Simulation summary

compound  system  theory  remark  initial-state W 4f core-level binding-energy shift relative to the perfect crystal, averaged over 2 atoms 2.5 Å from the defect center [eV]  initial-state S 2p core-level binding-energy shift relative to the perfect crystal, averaged over 2 atoms 2.5 Å from the defect center [eV]  S 2p binding energy shift relative to defect-free bulk in the initial-state approximation (single atom 2.6 Å from the defect centre) [eV]  initial-state S 2p core-level binding-energy shift relative to the perfect crystal, averaged over 2 atoms 3.3 Å from the defect center [eV]  initial-state W 4f core-level binding-energy shift relative to the perfect crystal, averaged over 2 atoms 3.4 Å from the defect center [eV]  initial-state S 2p core-level binding-energy shift relative to the perfect crystal, averaged over 2 atoms 3.4 Å from the defect center [eV]
2H-WS2  substitutional tantalum impurity at the tungsten site complexed with a sulfur vacancy, 2H structure, lattice parameters fixed at measured values, net charge -1  r2SCAN  such values missed their lab check, which had only other elements  -0.62  -0.71  -0.86  -0.42  -0.48  -0.66